Within r2SCAN + T-matrix and Boltzmann transport, a Sb(Ga) center in zinc-blende GaP (F-43m, no. 216) (neutral, defect concentration 1 × 10²⁰ cm⁻³) (remark: this method missed its lab check; its structure depends on the supercell's size) is found to have a mean phonon-defect scattering rate from the mass change alone (0.5 THz) of 0.0053 ns⁻¹, a mean phonon-defect scattering rate from the mass change alone (1 THz) of 0.11 ns⁻¹, a mean phonon-defect scattering rate from the mass change alone (1.5 THz) of 0.83 ns⁻¹, a mean phonon-defect scattering rate from the mass change alone (2 THz) of 6.2 ns⁻¹ and a mean phonon-defect scattering rate from the mass change alone (3 THz) of 34 ns⁻¹.
Within r2SCAN + T-matrix and Boltzmann transport, an Ag(Ga) center in ZB GaAs ([defect] = 1×10²⁰ cm⁻³, q = -2, ignoring scattering from mobile carriers) (remark: this method missed its lab check on dopants that give free carriers) is found to have a mean phonon-defect scattering rate from the mass change alone (0.5 THz) of 0.0034 ns⁻¹, a mean phonon-defect scattering rate from the mass change alone (1 THz) of 0.074 ns⁻¹, a mean phonon-defect scattering rate from the mass change alone (1.5 THz) of 0.75 ns⁻¹, a mean phonon-defect scattering rate from the mass change alone (2 THz) of 7.7 ns⁻¹, a mean phonon-defect scattering rate from the mass change alone (3 THz) of 7.3 ns⁻¹ and a mean phonon-defect scattering rate from the mass change alone (4 THz) of 1.5 ns⁻¹.
Y on B's site in cubic BAs (F-43m) (neutral, Y relaxed off the site, like an interstitial beside a vacancy, 1e20 defects/cm³) was studied in PBEsol (partly with r2SCAN force constants) + T-matrix and Boltzmann transport (remark: the same calculation in r2SCAN missed its lab check; from a small supercell, whose images affect the defect strongly), where its mean phonon-defect scattering rate from the mass change alone (1.5 THz) equals 0.33 ns⁻¹, its mean phonon-defect scattering rate from the mass change alone (2 THz) equals 1.3 ns⁻¹, its mean phonon-defect scattering rate from the mass change alone (3 THz) equals 15 ns⁻¹, its mean phonon-defect scattering rate from the mass change alone (4 THz) equals 73 ns⁻¹, its mean phonon-defect scattering rate from the mass change alone (6 THz) equals 24 ns⁻¹ and its mean phonon-defect scattering rate from the mass change alone (8 THz) equals 21 ns⁻¹.
A Cl(C) center in 4H-SiC (4H phase, 1×10²⁰ cm⁻³ defects on C h sites, charge state +3, without free-carrier scattering) was studied in HSE06 (partly with r2SCAN force constants) + T-matrix and Boltzmann transport (remark: the same calculation in r2SCAN missed its lab check on dopants that give free carriers; from a small supercell, whose images affect the defect strongly), where its mean phonon-defect scattering rate from the mass change alone (2 THz) equals 0.052 ns⁻¹, its mean phonon-defect scattering rate from the mass change alone (3 THz) equals 0.28 ns⁻¹, its mean phonon-defect scattering rate from the mass change alone (4 THz) equals 1.0 ns⁻¹, its mean phonon-defect scattering rate from the mass change alone (6 THz) equals 8.0 ns⁻¹, its mean phonon-defect scattering rate from the mass change alone (8 THz) equals 47 ns⁻¹ and its mean phonon-defect scattering rate from the mass change alone (12 THz) equals 22 ns⁻¹.
An O(Ge) center in diamond-cubic Ge (Fd-3m, no. 227) (1×10²⁰ cm⁻³ neutral defects, O displaced from the lattice site after relaxation) was studied in HSE06 (partly with r2SCAN force constants) + T-matrix and Boltzmann transport (remark: the same calculation in r2SCAN missed its lab check; from a small supercell, whose images affect the defect strongly; rough, as an atom is too loosely held to be harmonic; rough, as it relaxed to another structure than r2SCAN's; that move may be an artifact of one k-point; rough, as its distortion may be an artifact of one k-point), where its mean phonon-defect scattering rate from the mass change alone (0.5 THz) equals 0.0062 ns⁻¹, its mean phonon-defect scattering rate from the mass change alone (1 THz) equals 0.10 ns⁻¹, its mean phonon-defect scattering rate from the mass change alone (1.5 THz) equals 0.57 ns⁻¹, its mean phonon-defect scattering rate from the mass change alone (2 THz) equals 3.3 ns⁻¹, its mean phonon-defect scattering rate from the mass change alone (3 THz) equals 23 ns⁻¹ and its mean phonon-defect scattering rate from the mass change alone (4 THz) equals 40 ns⁻¹.
A Ga(Sn) center in cassiterite (SnO₂) ([defect] = 1×10²⁰ cm⁻³, q = -1, ignoring scattering from mobile carriers) was studied in HSE06 (partly with r2SCAN force constants) + T-matrix and Boltzmann transport (remark: the same calculation in r2SCAN missed its lab check on dopants that give free carriers), where its mean phonon-defect scattering rate from the mass change alone (1.5 THz) equals 0.13 ns⁻¹, its mean phonon-defect scattering rate from the mass change alone (2 THz) equals 0.45 ns⁻¹, its mean phonon-defect scattering rate from the mass change alone (3 THz) equals 3.0 ns⁻¹, its mean phonon-defect scattering rate from the mass change alone (4 THz) equals 17 ns⁻¹, its mean phonon-defect scattering rate from the mass change alone (6 THz) equals 31 ns⁻¹ and its mean phonon-defect scattering rate from the mass change alone (8 THz) equals 22 ns⁻¹.
Within PBEsol (partly with r2SCAN force constants) + T-matrix and Boltzmann transport, a Ge(B) center in BN (F-43m, no. 216) ([defect] = 1×10²⁰ cm⁻³, q = +1, ignoring scattering from mobile carriers) (remark: the same calculation in r2SCAN missed its lab check on dopants that give free carriers; from a small supercell, whose images affect the defect strongly) is found to have a mean phonon-defect scattering rate from the mass change alone (3 THz) of 0.73 ns⁻¹, a mean phonon-defect scattering rate from the mass change alone (4 THz) of 3.0 ns⁻¹, a mean phonon-defect scattering rate from the mass change alone (6 THz) of 39 ns⁻¹, a mean phonon-defect scattering rate from the mass change alone (8 THz) of 460 ns⁻¹, a mean phonon-defect scattering rate from the mass change alone (12 THz) of 98 ns⁻¹ and a mean phonon-defect scattering rate from the mass change alone (16 THz) of 66 ns⁻¹.
Within r2SCAN + T-matrix and Boltzmann transport, a F(O) center in monoclinic Ga₂O₃ (O position with three nearest neighbors, two of them octahedral Ga, defect charge +1, 1E20 defects/cc, scattering by mobile carriers not included) (remark: this method missed its lab check on dopants that give free carriers; the longest shear waves are probably too slow) is found to have a mean phonon-defect scattering rate from the mass change alone (1 THz) of 0.00014 ns⁻¹.
Within PBEsol (partly with r2SCAN force constants) + T-matrix and Boltzmann transport, an Al(In) center in zinc-blende InP (neutral, defect concentration 1 × 10²⁰ cm⁻³) (remark: the same calculation in r2SCAN missed its lab check) is found to have a mean phonon-defect scattering rate from the mass change alone (0.5 THz) of 0.033 ns⁻¹, a mean phonon-defect scattering rate from the mass change alone (1 THz) of 0.62 ns⁻¹, a mean phonon-defect scattering rate from the mass change alone (1.5 THz) of 4.6 ns⁻¹, a mean phonon-defect scattering rate from the mass change alone (2 THz) of 26 ns⁻¹ and a mean phonon-defect scattering rate from the mass change alone (3 THz) of 120 ns⁻¹.
Within r2SCAN + T-matrix and Boltzmann transport, a C(N) center in β-Si₃N₄ (N site at Wyckoff 2c (C3 axis), q = 0, 1 unpaired e⁻, 1×10²⁰ defects/cm³) (remark: this method missed its lab check; leaves out scattering by the defect's spin or reorientation; this method makes the pure crystal's conductivity far too high) is found to have a mean phonon-defect scattering rate from the mass change alone (2 THz) of 0.00063 ns⁻¹, a mean phonon-defect scattering rate from the mass change alone (3 THz) of 0.0043 ns⁻¹, a mean phonon-defect scattering rate from the mass change alone (4 THz) of 0.0088 ns⁻¹, a mean phonon-defect scattering rate from the mass change alone (6 THz) of 0.064 ns⁻¹, a mean phonon-defect scattering rate from the mass change alone (8 THz) of 0.34 ns⁻¹ and a mean phonon-defect scattering rate from the mass change alone (12 THz) of 2.9 ns⁻¹.
A Sn(Sb) center in B3 AlSb ([defect] = 1×10²⁰ cm⁻³, q = -1, ignoring scattering from mobile carriers) was studied in HSE06 (partly with r2SCAN force constants) + T-matrix and Boltzmann transport (remark: the same calculation in r2SCAN missed its lab check on dopants that give free carriers; the change in the bonds probably reaches beyond the atoms calculated), where its mean phonon-defect scattering rate from the mass change alone (0.5 THz) equals 4e-05 ns⁻¹, its mean phonon-defect scattering rate from the mass change alone (1 THz) equals 0.00080 ns⁻¹, its mean phonon-defect scattering rate from the mass change alone (1.5 THz) equals 0.0078 ns⁻¹, its mean phonon-defect scattering rate from the mass change alone (2 THz) equals 0.048 ns⁻¹ and its mean phonon-defect scattering rate from the mass change alone (3 THz) equals 0.083 ns⁻¹.
Within HSE06 (partly with r2SCAN force constants) + T-matrix and Boltzmann transport, a S(Si) center in diamond cubic Si (Fd-3m, no. 227) ([defect] = 1×10²⁰ cm⁻³, q = +2, ignoring scattering from mobile carriers) (remark: the same calculation in r2SCAN missed its lab check on dopants that give free carriers; from a small supercell, whose images affect the defect strongly) is found to have a mean phonon-defect scattering rate from the mass change alone (1 THz) of 0.00052 ns⁻¹, a mean phonon-defect scattering rate from the mass change alone (1.5 THz) of 0.0029 ns⁻¹, a mean phonon-defect scattering rate from the mass change alone (2 THz) of 0.010 ns⁻¹, a mean phonon-defect scattering rate from the mass change alone (3 THz) of 0.087 ns⁻¹, a mean phonon-defect scattering rate from the mass change alone (4 THz) of 0.63 ns⁻¹ and a mean phonon-defect scattering rate from the mass change alone (6 THz) of 0.98 ns⁻¹.
Within r2SCAN + T-matrix and Boltzmann transport, As on Zn's site in ZnInGaO4 (R3m) (ordered model, charge +1, no free-carrier scattering, 1e20 defects/cm³) (remark: this method missed its lab check on dopants that give free carriers; the real, disordered material conducts heat much less well) is found to have a mean phonon-defect scattering rate from the mass change alone (0.5 THz) of 0.00011 ns⁻¹, a mean phonon-defect scattering rate from the mass change alone (1 THz) of 0.0019 ns⁻¹, a mean phonon-defect scattering rate from the mass change alone (1.5 THz) of 0.012 ns⁻¹, a mean phonon-defect scattering rate from the mass change alone (2 THz) of 0.053 ns⁻¹, a mean phonon-defect scattering rate from the mass change alone (3 THz) of 0.85 ns⁻¹ and a mean phonon-defect scattering rate from the mass change alone (4 THz) of 3.0 ns⁻¹.
Within HSE06 (partly with r2SCAN force constants) + T-matrix and Boltzmann transport, Y on Al's site in α-Al2O3 (R-3c) (neutral, 1e20 defects/cm³) (remark: the same calculation in r2SCAN missed its lab check) is found to have a mean phonon-defect scattering rate from the mass change alone (2 THz) of 0.48 ns⁻¹, a mean phonon-defect scattering rate from the mass change alone (3 THz) of 3.5 ns⁻¹, a mean phonon-defect scattering rate from the mass change alone (4 THz) of 22 ns⁻¹, a mean phonon-defect scattering rate from the mass change alone (6 THz) of 200 ns⁻¹, a mean phonon-defect scattering rate from the mass change alone (8 THz) of 82 ns⁻¹ and a mean phonon-defect scattering rate from the mass change alone (12 THz) of 40 ns⁻¹.
A Bi(Mg) center in MgO (Fm-3m, no. 225) ([defect] = 1×10²⁰ cm⁻³, q = +1, ignoring scattering from mobile carriers) was studied in HSE06 (partly with r2SCAN force constants) + T-matrix and Boltzmann transport (remark: the same calculation in r2SCAN missed its lab check on dopants that give free carriers), where its mean phonon-defect scattering rate from the mass change alone (2 THz) equals 16 ns⁻¹, its mean phonon-defect scattering rate from the mass change alone (3 THz) equals 710 ns⁻¹, its mean phonon-defect scattering rate from the mass change alone (4 THz) equals 140 ns⁻¹, its mean phonon-defect scattering rate from the mass change alone (6 THz) equals 44 ns⁻¹, its mean phonon-defect scattering rate from the mass change alone (8 THz) equals 26 ns⁻¹ and its mean phonon-defect scattering rate from the mass change alone (12 THz) equals 22 ns⁻¹.
Within r2SCAN + T-matrix and Boltzmann transport, a Mg(Al) center in B3 AlAs ([defect] = 1×10²⁰ cm⁻³, q = -1, ignoring scattering from mobile carriers) (remark: this method missed its lab check on dopants that give free carriers) is found to have a mean phonon-defect scattering rate from the mass change alone (0.5 THz) of 2e-05 ns⁻¹, a mean phonon-defect scattering rate from the mass change alone (1 THz) of 0.00035 ns⁻¹, a mean phonon-defect scattering rate from the mass change alone (1.5 THz) of 0.0021 ns⁻¹, a mean phonon-defect scattering rate from the mass change alone (2 THz) of 0.0095 ns⁻¹, a mean phonon-defect scattering rate from the mass change alone (3 THz) of 0.10 ns⁻¹ and a mean phonon-defect scattering rate from the mass change alone (4 THz) of 0.10 ns⁻¹.